First-principles data

Task: estimate the r²SCAN result for a (001) thin film of Ir2SiZr (about 10 Å thick, orientation given in the ordered crystal's axes, with cobalt in place of the outermost iridium) (remark: doubtful).
Answer: workfunction 3.90 eV